Within GGA-PBEsol, Ir$_6$Sn$_2$GeB$_6$ (space group Fmmm) is found to have a density of states within about 0.4 eV of the Fermi energy of 0.330 states/eV per atom and an Ir$_2$GeB$_2$–Ir$_2$SnB$_2$ mixing energy (I4/mmm endmembers as reference) of 10.28 meV per atom.

A neutral Ti interstitial (Ti$_\text{i}$) in Ti$_8$N$_3$O (space group C2/m) (36-atom cell) was studied in r2SCAN meta-GGA, where its density of states within about 0.4 eV of the Fermi energy equals 0.620 states/eV per atom.

La$_2$YPt$_2$ (space group P4/mbm) was studied in SG4, where its density of states within about 0.4 eV of the Fermi energy equals 0.969 states/eV per atom.

A Ga substitutional on Si (Ga$_\text{Si}$) in SiBi$_3$S$_6$ (space group Cmc2$_1$) (1 in 4) was studied in r2SCAN meta-GGA, where its density of states within about 0.4 eV of the Fermi energy equals 0.311 states/eV per atom.

A Bi substitutional on Nb (Bi$_\text{Nb}$) in K$_2$NbSnO$_6$ (space group Fm$\bar{3}$m) (1 in 4) was studied in r2SCAN meta-GGA, where its density of states within about 0.4 eV of the Fermi energy equals 0.498 states/eV per atom.

A Co substitutional on Ru (Co$_\text{Ru}$) in RuRhNi$_2$Al$_4$ (space group P4/mmm) (1 in 4) was studied in GGA-PBEsol, where its density of states within about 0.4 eV of the Fermi energy equals 0.479 states/eV per atom, its DOS spin polarization near E$_F$ equals -0.11 % and its maximum spin magnetic moment on a single atom equals 0.569 Bohr magnetons.

Y$_4$PdGa$_{12}$ (space group Im$\bar{3}$m) was studied in TM, where its density of states within about 0.4 eV of the Fermi energy equals 0.268 states/eV per atom.

Within N12, L12 Pt3Sn (space group Pm-3m) is found to have a density of states within about 0.4 eV of the Fermi energy of 0.344 states/eV per atom.

Within HSE06 hybrid DFT, La$_2$ZnO$_2$ (space group I4/mmm) is found to have a density of states within about 0.4 eV of the Fermi energy of 0.373 states/eV per atom.

YHf$_5$N$_6$ (space group C2/m) was studied in OFR2, where its density of states within about 0.4 eV of the Fermi energy equals 0.304 states/eV per atom.

Within r2SCAN+SOC, ZrTa$_4$C$_5$ (space group I4/mmm) is found to have a density of states within about 0.4 eV of the Fermi energy of 0.285 states/eV per atom.

Within HSE06 hybrid DFT, the neutral Nb vacancy (V$_\text{Nb}$) in Ba$_3$ScNb$_2$O$_9$ (space group P$\bar{3}$m1) (30-atom cell) is found to have a density of states within about 0.4 eV of the Fermi energy of 0.400 states/eV per atom.

The neutral Mn vacancy (V$_\text{Mn}$) in MnPdP (space group P$\bar{6}$2m) (27-atom cell) was studied in r2SCAN meta-GGA, where its density of states within about 0.4 eV of the Fermi energy equals 0.542 states/eV per atom, its DOS spin polarization near E$_F$ equals -4.53 %, its total magnetization of the cell equals 24.26 Bohr magnetons and its maximum spin magnetic moment on a single atom equals 3.364 Bohr magnetons.

Neutral interstitial H (H$_\text{i}$) in Ge$_4$Si$_{11}$C (space group Cm) (32-atom cell) was studied in GFN1-xTB (tight binding), where its density of states within about 0.4 eV of the Fermi energy equals 0.137 states/eV per atom.

Within r2SCAN+SOC, Mg$_8$LaSb$_6$ (space group R$\bar{3}$) is found to have a density of states within about 0.4 eV of the Fermi energy of 0.210 states/eV per atom.

Within r2SCAN meta-GGA, Cr substituting for Fe in Fe3Ga (space group Pm-3n) (1 in 24) (remark: doubtful) is found to have a density of states within about 0.4 eV of the Fermi energy of 0.552 states/eV per atom, a DOS spin polarization near E$_F$ of -27.99 %, a total magnetization of the cell of 55.38 Bohr magnetons and a maximum spin magnetic moment on a single atom of 2.821 Bohr magnetons.

Within HSEsol, a neutral Ti-on-Ni antisite in HfTiNi4 (space group F-43m) (24-atom cell) is found to have a density of states within about 0.4 eV of the Fermi energy of 0.628 states/eV per atom.

Neutral Ga on the Sn site (Ga$_\text{Sn}$) in La$_5$Ga$_2$Sn (space group I4/mcm) (32-atom cell) was studied in HSE06 hybrid DFT, where its density of states within about 0.4 eV of the Fermi energy equals 0.773 states/eV per atom.

Neutral interstitial H (H$_\text{i}$) in SnGe$_3$ (space group I$\bar{4}$2d) (32-atom cell) was studied in GGA-PBEsol, where its density of states within about 0.4 eV of the Fermi energy equals 0.147 states/eV per atom.

Within r2SCAN+SOC, Li substituting for Cu (next to 4 Cu, 4 Mg and 4 Pd) in Mg2Pd3Cu3 (space group Pmmm) (1 in 12) is found to have a density of states within about 0.4 eV of the Fermi energy of 0.241 states/eV per atom.

A vanadium substitutional on W in B2 WMo (1 in 16) was studied in HSE06 hybrid DFT, where its density of states within about 0.4 eV of the Fermi energy equals 0.372 states/eV per atom.

Within HISS, HfNb5B4 (space group P4/m) is found to have a density of states within about 0.4 eV of the Fermi energy of 0.316 states/eV per atom and a Nb$_3$B$_2$–Hf$_3$B$_2$ mixing energy (P4/mbm endmembers as reference) of 26.99 meV per atom.

Within r2SCAN meta-GGA, a Mo substitutional on Ti (Mo$_\text{Ti}$) in Mg$_2$TiGa (space group P4/mmm) (1 in 8) is found to have a density of states within about 0.4 eV of the Fermi energy of 0.492 states/eV per atom.

Within GGA-PBEsol, a Rh substitutional on Ir (Rh$_\text{Ir}$) in D019 WIr$_3$ (space group P6$_3$/mmc) (1 in 18) is found to have a density of states within about 0.4 eV of the Fermi energy of 0.561 states/eV per atom.